Q: What does r²SCAN give for BaAl₂Ge₂ (103) (space group I4/mmm, tetragonal) (Al-terminated, with Ge beneath)?
A: The tensile surface stress averaged over directions is 0.9 N/m.